Calculated properties

## Co3RuGeSi3 (R3)
PBEsol results
calculated bandgap energy: 0.00 eV

## In3Cu5O4 (C2/m), at 20 GPa
PBE results
volume per atom: 12.4 Å³ per atom

## Ga3Al3NAs5 (Pmm2), under biaxial strain of +1.6% in the (001) plane, other dimensions fixed
PBE results
electron band mass: 0.05 m0

## Pd3Au3Sn2 (P-6m2)
MACE-MPA-0 (machine-learned potential) results
K_0: 117 GPa